Relaxed structures from a DFT study of C on Sb's site in BiSbTe3 (P2/m)

They can include metastable forms and reference structures, such as a clean host or a free molecule. Learned potentials proposed many of the starting structures, and made any amorphous part.

A periodic cell (Bi10CSb9Te30, charge -1), relaxed in r2SCAN+rVV10 with forces of up to 0.12 eV/Å left:
50
Lattice="-7.5259 8.6777 0.0044 5.0161 4.3389 10.3884 2.5098 8.6777 -10.3928" pbc="T T T"
Sb 1.244 10.89 -8.413
Bi -2.498 13.07 -8.305
Te 0.124 8.656 -6.733
Te 3.716 10.868 -6.652
Te 0.099 12.984 -6.721
Te -3.801 15.231 -6.588
Te -1.2 6.523 -3.752
Te -5.062 13.058 -3.676
Te -1.236 15.192 -3.74
Te 2.212 9.088 -3.552
Te -0.842 10.833 -3.588
Te 2.195 12.59 -3.522
C 1.181 10.819 -2.562
Sb 1.218 6.603 -1.978
Bi -2.385 8.691 -1.958
Sb -6.271 10.836 -2.048
Bi 4.964 12.933 -1.988
Bi -2.446 12.995 -1.994
Sb 1.166 15.027 -1.964
Bi -2.553 17.41 -1.997
Te 0.022 17.32 -0.068
Te 0.02 4.377 -0.032
Te -3.762 6.514 -0.011
Te 0.035 8.698 0.026
Te 3.756 10.839 0.049
Te -3.766 10.851 -0.002
Te 0.041 12.971 0.035
Te -3.753 15.196 -0.009
Te 3.749 15.176 0.006
Sb -1.173 6.602 1.841
Sb 6.218 10.84 1.89
Sb -1.166 15.108 1.87
Bi 2.497 4.354 2.012
Bi -5.051 8.679 2.043
Sb -1.254 10.841 2.024
Bi 2.565 8.683 2.134
Bi 2.512 13.038 2.058
Te -2.404 8.67 3.67
Te 5.148 8.695 3.682
Te -2.408 13.001 3.671
Te 1.192 6.489 3.76
Te 1.208 10.854 3.797
Te 1.215 15.19 3.753
Te 3.763 6.468 6.613
Te -3.721 10.842 6.631
Te -0.096 8.621 6.698
Te -0.037 13.057 6.707
Bi 2.489 8.646 8.326
Sb -1.243 10.835 8.354
Te -2.5 13.002 10.326

A periodic cell (Bi10CSb9Te30, charge +1), relaxed in r2SCAN+rVV10:
50
Lattice="-7.5259 8.6777 0.0044 5.0161 4.3389 10.3884 2.5098 8.6777 -10.3928" pbc="T T T"
Sb 1.208 10.887 -8.309
Bi -2.511 13.041 -8.249
Te 0.076 8.687 -6.679
Te 0.072 12.976 -6.654
Te 3.714 10.854 -6.634
Te -3.787 15.247 -6.544
Te -1.227 6.459 -3.759
Te 2.255 9.022 -3.656
Te -5.074 13.044 -3.668
Te -1.244 15.257 -3.715
Te -0.826 10.841 -3.595
Te 2.238 12.626 -3.57
C 1.247 10.811 -3.318
Sb 1.135 6.419 -1.955
Sb -6.26 10.806 -2.034
Bi 5.066 12.94 -1.971
Bi -2.5 17.475 -1.995
Bi -2.407 8.597 -1.929
Bi -2.489 13.109 -1.932
Sb 1.127 15.213 -1.906
Te 0.025 4.363 -0.073
Te 0.041 17.33 -0.103
Te -3.749 6.523 -0.029
Te -3.755 10.838 -0.009
Te 0.024 13.015 0.04
Te -3.761 15.181 -0.023
Te 3.728 15.196 0.028
Te 0.027 8.658 0.055
Te 3.773 10.856 0.105
Sb -1.155 6.624 1.897
Sb -1.216 15.089 1.9
Bi 2.5 4.341 2.019
Sb -1.251 10.837 1.985
Sb 6.191 10.896 2.035
Bi 2.459 13.047 2.048
Bi -5.033 8.676 2.064
Bi 2.544 8.73 2.176
Te -2.399 8.673 3.672
Te 5.123 8.7 3.729
Te -2.418 12.993 3.67
Te 1.204 6.468 3.781
Te 1.198 10.868 3.818
Te 1.176 15.2 3.772
Te 3.773 6.456 6.608
Te -3.681 10.87 6.623
Te -0.116 8.636 6.685
Te 0.01 13.059 6.692
Bi 2.453 8.595 8.323
Sb -1.208 10.882 8.356
Te -2.49 12.987 10.326

A periodic cell (Bi10CSb9Te30, atomic moments summing to 0.6 μB), relaxed in r2SCAN+rVV10 with forces of up to 0.12 eV/Å left:
50
Lattice="-7.5259 8.6777 0.0044 5.0161 4.3389 10.3884 2.5098 8.6777 -10.3928" pbc="T T T"
Sb 1.227 10.884 -8.373
Bi -2.511 13.044 -8.27
Te 0.094 8.664 -6.717
Te 0.08 12.976 -6.694
Te 3.721 10.859 -6.64
Te -3.79 15.239 -6.552
Te -1.216 6.486 -3.74
Te 2.236 9.038 -3.671
Te -5.069 13.05 -3.658
Te -1.25 15.234 -3.715
Te -0.872 10.835 -3.647
Te 2.219 12.643 -3.615
C 1.208 10.827 -3.313
Sb 1.175 6.506 -1.955
Sb -6.26 10.819 -2.025
Bi 5.019 12.933 -1.967
Bi -2.526 17.441 -1.979
Bi -2.394 8.636 -1.914
Bi -2.474 13.062 -1.939
Sb 1.144 15.126 -1.933
Te 0.03 17.33 -0.085
Te 0.037 4.371 -0.043
Te -3.742 6.516 -0.01
Te -3.753 10.844 0.007
Te 0.032 12.985 0.043
Te -3.742 15.182 -0.006
Te 3.737 15.181 0.038
Te 0.041 8.678 0.054
Te 3.758 10.839 0.093
Sb -1.164 6.605 1.892
Sb -1.19 15.1 1.908
Bi 2.5 4.345 2.037
Sb -1.247 10.836 2.002
Sb 6.208 10.859 1.968
Bi -5.044 8.674 2.067
Bi 2.481 13.035 2.057
Bi 2.548 8.711 2.177
Te -2.401 8.667 3.679
Te 5.134 8.699 3.728
Te -2.401 13 3.682
Te 1.206 6.469 3.794
Te 1.205 10.857 3.823
Te 1.21 15.195 3.781
Te 3.767 6.454 6.628
Te -3.697 10.858 6.641
Te -0.106 8.63 6.71
Te 0.005 13.055 6.718
Bi 2.479 8.621 8.343
Sb -1.231 10.856 8.376
Te -2.501 12.998 10.341

A periodic cell (Bi10CSb9Te30, charge -1), relaxed in r2SCAN+rVV10:
50
Lattice="-7.5259 8.6777 0.0044 5.0161 4.3389 10.3884 2.5098 8.6777 -10.3928" pbc="T T T"
Sb 1.226 10.905 -8.425
Bi -2.529 13.037 -8.294
Te 0.078 8.658 -6.727
Te 0.07 13.002 -6.713
Te 3.718 10.864 -6.647
Te -3.803 15.232 -6.555
Te -1.2 6.504 -3.717
Te 2.215 9.056 -3.714
Te -0.917 10.838 -3.684
Te 2.191 12.661 -3.677
Te -5.059 13.057 -3.655
Te -1.238 15.223 -3.71
C 1.172 10.843 -3.461
Sb 1.242 6.561 -1.971
Sb -6.259 10.834 -2.014
Bi 4.967 12.947 -1.974
Sb 1.196 15.096 -1.968
Bi -2.541 17.395 -1.971
Bi -2.401 8.657 -1.901
Bi -2.457 13.042 -1.93
Te 0.009 17.371 -0.051
Te 0.034 4.357 -0.005
Te -3.738 6.519 0.012
Te -3.751 10.853 0.022
Te 0.032 12.98 0.043
Te -3.731 15.183 0.02
Te 0.054 8.696 0.054
Te 3.737 10.83 0.085
Te 3.732 15.181 0.056
Sb -1.191 6.594 1.902
Sb 6.224 10.847 1.925
Sb -1.17 15.107 1.931
Sb -1.234 10.837 1.987
Bi 2.505 4.353 2.067
Bi -5.067 8.67 2.066
Bi 2.507 13.017 2.07
Bi 2.548 8.694 2.172
Te -2.409 8.663 3.68
Te 5.146 8.699 3.717
Te -2.376 13.007 3.697
Te 1.195 6.462 3.81
Te 1.204 10.84 3.824
Te 1.237 15.194 3.795
Te 3.764 6.46 6.649
Te -0.108 8.637 6.733
Te -3.716 10.848 6.671
Te -0.003 13.055 6.729
Bi 2.504 8.648 8.369
Sb -1.251 10.855 8.411
Te 5.002 4.352 10.361

A periodic cell (Bi20CSb19Te60, charge -1), relaxed in r2SCAN+rVV10:
100
Lattice="10.0357 4.3389 -10.3972 -2.5098 13.0166 10.3928 12.5419 4.3389 10.384" pbc="T T T"
Te 7.602 4.337 -6.744
Te 11.218 6.497 -6.677
Te 6.728 6.509 -3.656
Te 13.844 6.502 -3.748
Te 9.771 4.726 -3.58
Te 9.768 8.285 -3.579
C 8.747 6.503 -2.637
Bi 5.14 4.381 -2.004
Sb 16.291 6.511 -2.011
Bi 12.465 8.592 -1.995
Sb 8.728 10.706 -1.935
Te 3.783 2.194 -0.037
Te 7.567 4.404 0.031
Te 3.775 6.506 0.02
Te 7.561 8.615 0.031
Te 15.026 8.676 -0.034
Te 11.286 10.84 0.021
Te 7.544 12.978 -0.031
Te 11.253 6.505 0.051
Sb 13.726 6.504 1.89
Sb 6.324 10.748 1.878
Sb 21.335 10.833 1.932
Bi 2.492 4.333 2.021
Bi 17.529 8.65 2.027
Bi 2.48 8.663 2.04
Sb 13.811 10.861 1.998
Bi 10.023 13.022 2.043
Bi 17.54 13.014 1.987
Sb 6.277 15.157 1.998
Sb 13.796 15.225 1.993
Bi 10.055 17.355 2.009
Bi 10.039 4.328 2.082
Sb 6.264 6.501 2.055
Bi 10.034 8.686 2.085
Te 20.131 13.003 3.641
Te 5.077 4.332 3.686
Te 16.251 6.509 3.74
Te 5.075 8.68 3.691
Te 12.635 8.681 3.688
Te 8.694 10.858 3.75
Te 16.266 10.856 3.745
Te 5.096 13.025 3.66
Te 12.617 13.037 3.685
Te 16.241 15.185 3.735
Te 12.61 17.364 3.655
Te 1.159 6.473 3.765
Te 8.712 6.507 3.806
Te 8.703 15.22 3.754
Te 3.763 6.457 6.64
Te 11.361 6.512 6.614
Te 3.825 10.841 6.618
Te 11.37 10.86 6.626
Te 3.847 15.208 6.648
Te 11.309 15.227 6.641
Te 7.447 4.327 6.691
Te -0.08 8.599 6.706
Te 7.448 8.678 6.689
Te 15.055 8.709 6.698
Te 15.041 13.004 6.699
Te 7.448 13.078 6.706
Te 18.893 15.153 6.651
Te 14.977 17.343 6.683
Bi 10.055 4.338 8.343
Bi 2.497 8.653 8.336
Bi 10.041 8.681 8.344
Bi 2.523 13.02 8.345
Bi 10.03 13.045 8.337
Bi 17.565 17.342 8.349
Sb 6.216 6.508 8.379
Sb 13.8 6.514 8.368
Sb -1.254 10.811 8.36
Sb 6.26 10.872 8.362
Sb 13.816 10.851 8.361
Bi 17.665 12.979 8.398
Sb 13.767 15.177 8.362
Sb 6.219 15.32 8.438
Bi 9.969 17.434 8.404
Te 8.765 6.502 10.349
Te 5.015 8.685 10.363
Te 12.551 8.676 10.362
Te 1.255 10.842 10.379
Te 8.777 10.85 10.373
Te 12.543 13.018 10.389
Te 5.033 13.053 10.362
Te 8.776 15.199 10.405
Te 16.304 15.152 10.363
Te 12.523 17.348 10.362
Te 16.304 19.52 10.366
Sb 3.83 15.285 12.257
Sb 11.292 10.836 12.361
Bi 7.519 13.016 12.416
Sb 11.303 15.178 12.367
Bi 15.05 17.366 12.441
Te 10.104 13.004 14.072
Te 6.189 15.177 14.138
Te 13.728 15.184 14.145
Te 10.124 17.365 14.079
Te 8.849 15.162 17.006
Te 12.486 17.349 17.07
Te 10.05 17.356 20.721

A periodic cell (Bi20CSb19Te60, charge +1), relaxed in r2SCAN+rVV10:
100
Lattice="10.0357 4.3389 -10.3972 -2.5098 13.0166 10.3928 12.5419 4.3389 10.384" pbc="T T T"
Te 7.585 4.356 -6.704
Te 11.217 6.508 -6.672
Te 6.695 6.503 -3.69
Te 13.873 6.502 -3.743
Te 9.772 4.692 -3.581
Te 9.762 8.307 -3.591
C 8.764 6.497 -3.36
Sb 16.328 6.519 -2.035
Bi 12.563 8.587 -1.973
Bi 5.086 4.27 -1.947
Sb 8.65 10.895 -1.877
Te 3.776 2.183 -0.039
Te 3.772 6.502 0.013
Te 15.012 8.679 -0.038
Te 7.531 12.975 -0.046
Te 11.28 15.171 0.001
Te 7.547 4.359 0.051
Te 11.257 6.506 0.061
Te 7.547 8.643 0.056
Te 11.285 10.848 0.059
Sb 13.697 6.499 1.912
Sb 6.319 10.716 1.92
Sb 21.349 10.872 1.931
Bi 2.495 4.345 2.033
Sb 6.273 6.493 2.037
Bi 2.476 8.659 2.048
Sb 13.79 10.845 1.999
Bi 10.013 12.993 2.05
Bi 17.527 13.015 1.996
Bi 10.028 4.32 2.082
Bi 10.024 8.67 2.104
Bi 17.535 8.67 2.054
Sb 6.24 15.204 2.086
Sb 13.763 15.176 2.08
Bi 10.024 17.322 2.053
Te 20.13 13.014 3.644
Te 5.081 4.334 3.696
Te 5.074 8.67 3.699
Te 12.631 8.682 3.704
Te 5.082 13.031 3.705
Te 12.599 13.021 3.726
Te 12.586 17.345 3.688
Te 1.151 6.475 3.773
Te 8.705 6.499 3.807
Te 16.234 6.524 3.761
Te 8.687 10.851 3.771
Te 16.263 10.854 3.757
Te 8.677 15.215 3.791
Te 16.237 15.183 3.76
Te 3.773 6.456 6.649
Te 11.35 6.51 6.612
Te 3.812 10.806 6.62
Te 11.366 10.859 6.626
Te 11.308 15.222 6.648
Te 7.454 4.335 6.683
Te -0.105 8.626 6.721
Te 7.452 8.662 6.676
Te 15.047 8.686 6.708
Te 7.428 13.037 6.724
Te 15.04 13.007 6.705
Te 3.817 15.143 6.668
Te 18.871 15.199 6.669
Te 14.963 17.349 6.655
Bi 10.043 8.683 8.343
Bi 2.483 12.961 8.336
Bi 17.523 17.398 8.317
Bi 10.047 4.352 8.351
Sb 6.229 6.52 8.382
Sb 13.775 6.508 8.37
Bi 2.489 8.643 8.355
Sb 6.253 10.812 8.365
Sb -1.268 10.856 8.362
Sb 13.816 10.851 8.363
Bi 10.026 13.028 8.359
Sb 13.75 15.164 8.355
Bi 17.609 13.079 8.469
Sb 6.143 15.123 8.507
Bi 10.075 17.426 8.458
Te 5.027 13.038 10.346
Te 8.755 6.504 10.361
Te 5.005 8.682 10.37
Te 12.543 8.673 10.372
Te 8.768 10.846 10.376
Te 12.541 13.021 10.381
Te 8.77 15.189 10.411
Te 16.293 15.151 10.357
Te 12.521 17.346 10.354
Te 16.287 19.518 10.381
Sb 3.824 15.288 12.301
Sb 11.289 10.844 12.373
Bi 7.524 13.014 12.429
Sb 11.288 15.171 12.369
Bi 15.047 17.398 12.523
Te 10.098 13.01 14.081
Te 6.187 15.176 14.15
Te 10.113 17.362 14.08
Te 13.716 15.176 14.154
Te 8.837 15.188 16.997
Te 12.463 17.345 17.052
Te 10.041 17.354 20.739

A periodic cell (Bi20CSb19Te60, atomic moments summing to 0.6 μB), relaxed in r2SCAN+rVV10:
100
Lattice="10.0357 4.3389 -10.3972 -2.5098 13.0166 10.3928 12.5419 4.3389 10.384" pbc="T T T"
Te 7.593 4.344 -6.731
Te 11.223 6.504 -6.672
Te 6.691 6.509 -3.711
Te 13.859 6.507 -3.731
Te 9.785 4.696 -3.618
Te 9.774 8.322 -3.63
C 8.761 6.507 -3.272
Bi 5.114 4.329 -1.955
Sb 16.306 6.518 -2.014
Bi 12.512 8.596 -1.967
Sb 8.686 10.808 -1.887
Te 3.784 2.194 -0.032
Te 3.774 6.508 0.025
Te 15.012 8.68 -0.029
Te 7.539 12.971 -0.032
Te 11.285 15.176 -0.001
Te 7.559 4.384 0.056
Te 11.256 6.512 0.071
Te 7.553 8.635 0.057
Te 11.284 10.847 0.05
Sb 13.715 6.507 1.919
Sb 6.317 10.743 1.924
Sb 21.344 10.86 1.933
Bi 2.494 4.341 2.035
Bi 17.531 8.665 2.045
Sb 13.798 10.855 2.006
Bi 17.532 13.02 1.995
Sb 6.262 15.186 2.037
Sb 13.782 15.203 2.042
Bi 10.044 17.342 2.038
Bi 10.034 4.33 2.093
Sb 6.268 6.501 2.055
Bi 2.477 8.663 2.055
Bi 10.027 8.682 2.103
Bi 10.017 13.013 2.052
Te 20.124 13.015 3.645
Te 5.079 4.335 3.703
Te 5.071 8.676 3.709
Te 12.632 8.685 3.707
Te 5.089 13.034 3.695
Te 12.609 13.037 3.71
Te 12.601 17.354 3.685
Te 1.151 6.473 3.779
Te 8.708 6.508 3.818
Te 16.246 6.519 3.763
Te 8.693 10.857 3.773
Te 16.264 10.86 3.756
Te 8.695 15.222 3.776
Te 16.241 15.188 3.755
Te 11.357 6.513 6.624
Te 3.815 10.825 6.626
Te 11.369 10.864 6.633
Te 7.451 4.335 6.695
Te 3.763 6.457 6.655
Te -0.097 8.612 6.726
Te 7.452 8.672 6.692
Te 15.056 8.703 6.715
Te 15.041 13.009 6.713
Te 7.436 13.068 6.725
Te 3.829 15.178 6.672
Te 11.305 15.234 6.66
Te 18.879 15.183 6.677
Te 14.969 17.35 6.679
Bi 2.502 12.993 8.35
Bi 17.54 17.374 8.347
Bi 10.05 4.349 8.358
Sb 6.223 6.517 8.387
Sb 13.791 6.515 8.375
Bi 2.492 8.651 8.354
Bi 10.044 8.687 8.352
Sb -1.265 10.833 8.373
Sb 6.255 10.844 8.369
Sb 13.816 10.858 8.369
Bi 10.028 13.043 8.356
Sb 13.757 15.179 8.375
Bi 10.021 17.436 8.449
Bi 17.632 13.034 8.452
Sb 6.177 15.219 8.491
Te 8.76 6.509 10.363
Te 5.007 8.686 10.372
Te 12.546 8.68 10.375
Te 8.771 10.852 10.38
Te 12.542 13.022 10.392
Te 5.031 13.053 10.358
Te 8.773 15.198 10.418
Te 16.3 15.152 10.369
Te 12.522 17.353 10.366
Te 16.296 19.526 10.387
Sb 3.825 15.285 12.299
Sb 11.287 10.842 12.376
Bi 7.521 13.019 12.431
Sb 11.294 15.174 12.379
Bi 15.049 17.385 12.492
Te 10.098 13.011 14.087
Te 10.118 17.364 14.09
Te 6.19 15.181 14.156
Te 13.719 15.181 14.159
Te 8.837 15.178 17.015
Te 12.473 17.347 17.073
Te 10.048 17.358 20.743

A periodic cell (Bi10CSb9Te30, charge -1), relaxed in r2SCAN+rVV10 with forces of up to 0.11 eV/Å left:
50
Lattice="-7.5259 8.6777 0.0044 5.0161 4.3389 10.3884 2.5098 8.6777 -10.3928" pbc="T T T"
Sb 1.246 10.84 -8.447
Bi -2.606 13.081 -8.318
Te 0.094 8.731 -6.689
Te 0.116 13.103 -6.728
Te 3.687 10.858 -6.613
Te -3.869 15.246 -6.59
Te -1.248 6.487 -3.791
Te -5.026 13.023 -3.715
Te 2.401 13.055 -3.665
Te -1.243 15.203 -3.734
Te 2.099 8.955 -3.399
Te -0.798 10.708 -3.397
Sb 1.209 6.397 -2.072
Bi 4.907 13.031 -2.072
Sb 1.241 15.108 -2.098
Bi -2.567 8.609 -2.029
C 0.892 10.185 -1.993
Sb -6.308 10.827 -2.012
Bi -2.381 12.965 -1.962
Bi -2.624 17.407 -1.969
Te 0.11 8.862 -0.28
Te 0 0.064 -0.016
Te -0.008 4.354 -0.023
Te -3.777 6.508 0.011
Te -3.761 10.835 0.001
Te 3.717 10.907 -0.01
Te 0.059 13.024 0.024
Te -3.764 15.158 -0.006
Te 3.74 15.214 0.014
Te -0.033 17.4 0.015
Sb -1.223 10.833 1.906
Sb 6.164 10.83 1.88
Sb -1.203 15.083 1.871
Bi 2.482 4.339 2.045
Sb -1.252 6.513 1.983
Bi 2.523 8.7 2.014
Bi -5.092 8.687 2.054
Bi 2.518 13.048 2.087
Te 5.082 8.724 3.644
Te -2.401 12.971 3.642
Te -2.425 8.671 3.668
Te 1.199 10.852 3.748
Te 1.232 6.532 3.75
Te 1.22 15.209 3.791
Te 3.824 6.531 6.611
Te -3.785 10.838 6.632
Te -0.119 8.73 6.693
Te -0.12 13.044 6.668
Bi 2.482 8.65 8.356
Sb -1.341 10.825 8.376

A periodic cell (Bi10CSb9Te30, charge -1), relaxed in r2SCAN+rVV10 with forces of up to 0.11 eV/Å left:
50
Lattice="-7.5259 8.6777 0.0044 5.0161 4.3389 10.3884 2.5098 8.6777 -10.3928" pbc="T T T"
Sb 1.258 10.877 -8.386
Bi -2.465 13.028 -8.361
Te 0.106 8.658 -6.723
Te 0.095 12.987 -6.717
Te 3.694 10.87 -6.645
Te -3.872 15.235 -6.62
Te -1.273 10.812 -3.855
Te -1.182 6.555 -3.765
Te -1.198 15.126 -3.802
Te -5.157 13.089 -3.683
Te 2.287 9.169 -3.334
Te 2.292 12.527 -3.311
Bi -2.501 12.9 -2.19
Bi -2.456 8.744 -2.128
Bi 5.103 13.013 -2.088
Bi -2.455 17.306 -2.068
Sb -6.287 10.863 -2.024
Sb 1.235 6.666 -1.883
C 1.896 10.833 -1.892
Sb 1.222 15.008 -1.894
Te 3.537 10.856 -0.241
Te -0.016 4.368 -0.033
Te -3.797 6.508 -0.017
Te 3.752 6.524 -0.012
Te -0.044 8.742 -0.002
Te -3.799 10.858 -0.024
Te -0.021 12.976 0.026
Te 3.748 15.189 -0.014
Te -0.006 17.309 -0.028
Sb -1.173 6.624 1.827
Sb -1.174 15.132 1.877
Bi 2.49 4.369 1.978
Bi -5.035 8.727 1.99
Bi 2.536 8.69 1.996
Sb 6.301 10.845 2.016
Sb -1.266 10.871 2.048
Bi 2.446 13.018 2.005
Te 1.172 6.513 3.722
Te -2.435 8.667 3.667
Te 5.102 8.696 3.675
Te -2.451 13.01 3.673
Te 1.16 15.173 3.735
Te 1.183 10.851 3.768
Te 3.758 6.529 6.558
Te -3.707 10.826 6.599
Te -0.115 8.635 6.703
Te -0.139 13.029 6.692
Bi 2.485 8.702 8.307
Sb -1.24 10.829 8.367
Te -2.517 13.006 10.354

A periodic cell (Bi10CSb9Te30, charge -1), relaxed in r2SCAN+rVV10 with forces of up to 0.24 eV/Å left:
50
Lattice="-7.5259 8.6777 0.0044 5.0161 4.3389 10.3884 2.5098 8.6777 -10.3928" pbc="T T T"
Sb 1.282 10.859 -8.464
Bi -2.545 13.108 -8.273
Te 0.222 13.197 -6.767
Te 0.148 8.737 -6.704
Te 3.684 10.909 -6.607
Te -3.79 15.26 -6.485
Te -1.24 6.488 -3.778
Te 2.197 8.768 -3.71
Te -0.996 10.685 -3.7
Te -5.026 13.005 -3.688
Te -1.171 15.206 -3.712
Te 2.017 12.226 -2.886
C 0.908 10.198 -2.57
Sb 1.225 6.46 -2.074
Sb 1.357 15.083 -2.121
Bi -2.485 8.626 -2.006
Sb -6.283 10.83 -1.985
Bi -2.388 12.98 -1.973
Bi 4.915 13.019 -2.033
Bi -2.536 17.378 -1.997
Te 0.321 9.181 -0.548
Te 0.004 0.035 -0.001
Te 0.009 4.371 -0.027
Te -3.769 6.526 0.018
Te -3.736 10.835 0.009
Te -3.738 15.15 -0.036
Te 3.742 15.236 0.028
Te 0.005 17.341 0.015
Te 3.884 10.862 0.119
Te 0.014 13.102 0.111
Sb 6.255 10.774 1.946
Sb -1.206 10.851 1.914
Sb -1.206 15.081 1.914
Bi 2.487 4.344 2.027
Sb -1.206 6.635 1.975
Bi -5.091 8.692 2.102
Bi 2.56 8.714 2.06
Bi 2.562 13.067 2.086
Te -2.384 12.913 3.645
Te -2.403 8.706 3.705
Te 5.057 8.733 3.707
Te 1.214 6.497 3.789
Te 1.236 10.863 3.761
Te 1.233 15.225 3.8
Te 3.81 6.498 6.642
Te -0.099 8.718 6.708
Te -3.746 10.869 6.667
Te -0.089 13.023 6.704
Bi 2.496 8.661 8.371
Sb -1.289 10.845 8.402

A periodic cell (Bi10CSb9Te30, charge +1), relaxed in r2SCAN+rVV10:
50
Lattice="-7.5259 8.6777 0.0044 5.0161 4.3389 10.3884 2.5098 8.6777 -10.3928" pbc="T T T"
Sb 1.312 10.857 -8.508
Bi -2.493 13.079 -8.315
Te 0.239 13.146 -6.77
Te 0.089 8.658 -6.723
Te 3.699 10.87 -6.658
Te -3.778 15.221 -6.538
Te -1.25 6.47 -3.782
Te 2.207 8.865 -3.698
Te -0.938 10.738 -3.727
Te -5.099 13.031 -3.699
Te -1.241 15.2 -3.703
Te 2.033 12.229 -3.061
C 0.941 10.304 -2.618
Sb 1.17 6.543 -2.066
Bi -2.466 8.643 -2.046
Sb -6.305 10.823 -2.036
Bi -2.522 13.02 -1.972
Bi -2.532 17.395 -1.988
Bi 5.009 12.918 -1.943
Sb 1.139 15.107 -1.9
Te 0.374 9.315 -0.64
Te 0.04 17.267 -0.083
Te -0.007 4.335 -0.031
Te -3.738 6.521 -0.018
Te -3.785 10.813 -0.013
Te -3.756 15.156 -0.039
Te 3.733 15.187 0.034
Te -0.015 21.671 -0.023
Te 3.83 10.826 0.121
Te -0.025 13.048 0.058
Sb -1.224 15.112 1.895
Bi 2.487 4.311 1.984
Sb -1.157 6.565 2
Sb -1.263 10.827 2.006
Sb 6.204 10.859 2.027
Bi 2.497 13.052 2.044
Bi -5.029 8.67 2.079
Bi 2.516 8.696 2.117
Te -2.404 12.928 3.639
Te -2.422 8.651 3.718
Te 5.032 8.687 3.711
Te 1.227 6.44 3.813
Te 1.183 10.846 3.775
Te 1.243 15.224 3.765
Te 3.759 6.447 6.63
Te -0.114 8.654 6.704
Te -3.719 10.843 6.655
Te -0.065 13.034 6.657
Bi 2.472 8.629 8.348
Sb -1.216 10.832 8.322

A periodic cell (Bi10CSb9Te30, charge +1), relaxed in r2SCAN+rVV10:
50
Lattice="-7.5259 8.6777 0.0044 5.0161 4.3389 10.3884 2.5098 8.6777 -10.3928" pbc="T T T"
Bi -2.467 13.02 -8.347
Sb 1.243 10.832 -8.243
Te 0.077 8.633 -6.662
Te 3.708 10.842 -6.619
Te 0.052 12.94 -6.632
Te -3.883 15.218 -6.587
Te -1.282 10.781 -3.856
Te -1.206 15.133 -3.787
Te -1.182 6.527 -3.746
Te -5.153 13.048 -3.634
Te 2.155 9.178 -3.366
Te 2.355 12.629 -3.405
C 2.55 10.898 -2.288
Bi -2.485 12.89 -2.201
Bi -2.45 8.711 -2.118
Bi 5.197 13.07 -2.052
Bi -2.464 17.255 -2.08
Sb -6.254 10.808 -1.985
Sb 1.181 6.467 -1.754
Sb 1.238 15.183 -1.779
Te 3.472 10.872 -0.386
Te -0.029 17.277 -0.06
Te -0.019 4.329 -0.042
Te -3.808 6.474 0.012
Te 3.745 6.491 0.003
Te -3.785 10.838 0.007
Te 3.734 15.188 -0.001
Te 0.003 21.663 -0.014
Te -0.071 8.654 0.068
Te -0.034 12.985 0.076
Sb -1.221 6.593 1.904
Bi 2.51 4.328 1.989
Bi -4.997 8.705 1.977
Sb -1.239 15.1 1.952
Bi 2.493 8.628 2.052
Sb -1.257 10.843 2.061
Bi 2.339 13.053 2.065
Sb 6.288 10.84 2.162
Te 1.191 6.506 3.748
Te -2.438 8.636 3.698
Te 5.069 8.683 3.745
Te -2.465 12.974 3.707
Te 1.175 10.825 3.803
Te 1.116 15.171 3.772
Te 3.815 6.528 6.573
Te -3.71 10.824 6.629
Te -0.126 8.624 6.714
Te -0.122 13 6.699
Bi 2.484 8.684 8.287
Sb -1.246 10.847 8.382

A periodic cell (Bi10CSb9Te30, charge +1), relaxed in r2SCAN+rVV10 with forces of up to 0.12 eV/Å left:
50
Lattice="-7.5259 8.6777 0.0044 5.0161 4.3389 10.3884 2.5098 8.6777 -10.3928" pbc="T T T"
Sb 1.253 10.994 -8.41
Bi -2.569 13.031 -8.284
Te 0.064 8.622 -6.692
Te 0.055 12.998 -6.708
Te 3.68 10.865 -6.621
Te -3.752 15.183 -6.565
Te -1.217 6.531 -3.781
Te 2.373 8.633 -3.762
Te -1.211 15.224 -3.77
Te -5.11 12.97 -3.722
Te -0.696 10.878 -3.479
Te 2.202 12.819 -3.518
C 0.631 12.055 -2.412
Bi -2.616 17.344 -2.162
Sb 1.264 6.573 -2.146
Sb -6.298 10.813 -2.054
Bi -2.576 13.048 -2.006
Bi 4.98 12.98 -1.879
Sb 1.212 15.393 -1.948
Bi -2.486 8.644 -1.819
Te 0.231 12.695 -0.458
Te 0.014 17.355 -0.057
Te -0.023 4.315 0.047
Te -3.769 6.529 -0.018
Te 0.04 8.634 0.031
Te -3.767 10.864 -0.004
Te -3.762 15.134 -0.04
Te 3.735 15.211 -0.016
Te -0.005 21.649 0.012
Te 3.808 10.788 0.109
Sb -1.189 6.569 1.887
Sb 6.237 10.912 1.944
Sb -1.235 10.787 1.979
Bi 2.606 13.008 2.005
Bi 2.495 4.363 2.066
Bi -5.054 8.665 2.104
Bi 2.491 8.656 2.109
Sb -1.233 15.156 2.073
Te 5.148 8.549 3.688
Te -2.372 8.724 3.662
Te -2.412 12.964 3.72
Te 1.17 6.471 3.798
Te 1.231 10.826 3.755
Te 1.237 15.144 3.783
Te -3.788 10.879 6.631
Te 3.749 6.444 6.65
Te -0.086 8.71 6.705
Te -0.036 13.03 6.732
Bi 2.561 8.675 8.337
Sb -1.329 10.872 8.399
